Crystal & Case & Theory & Remark & ¹⁷O QCC (C_Q) [MHz] \\
\hline
amorphous-phase InGaZnO$_{4}$ & O atom (bonded to 2 In, 1 Ga and 1 Zn; 3.42 Å from the defect) at interstitial H (charge +1; as a hydroxyl; nearest metals Ga at 2.3 Å, In at 2.6 Å, Ga at 2.6 Å, Zn at 2.7 Å and Ga at 2.9 Å) & HSE06 on r2SCAN geometries & such values missed their lab check; a learned potential made the glass & 2.18 \\